[r²SCAN+rVV10] SrScBi (I4/mmm): avg. Bader vol. (Sr) = 22.1 Å3, avg. Bader vol. (Sc) = 20.5 Å3, avg. Bader vol. (Bi) = 51.7 Å3
[DFT-r2SCAN] hexagonal strontium zinc aluminum germanide Sr3ZnAl3Ge2 (P-62m, No. 189): avg. Bader vol. (Sr) = 18.9 Å3, avg. Bader vol. (Zn) = 24.6 Å3, avg. Bader vol. (Al) = 21.6 Å3, avg. Bader vol. (Ge) = 33.5 Å3